formula & symmetry & method & result \\
\hline
Hf3Ni2Si3 & Cmcm, No. 63 & r²SCAN & avg. on-site spring constant k of Hf 189 N/m; avg. on-site spring constant k of Ni 149 N/m; avg. on-site spring constant k of Si 203 N/m \\
AlN & R3m, No. 160 & r²SCAN & avg. on-site spring constant k of Al 353 N/m; avg. on-site spring constant k of N 347 N/m \\
Ti5Sn3 & P63/mcm, No. 193 & r²SCAN & avg. on-site spring constant k of Ti 132 N/m; avg. on-site spring constant k of Sn 178 N/m \\
TlIO3 & R3m, No. 160 & r²SCAN & avg. on-site spring constant k of Tl 23 N/m; avg. on-site spring constant k of I 614 N/m; avg. on-site spring constant k of O 188 N/m \\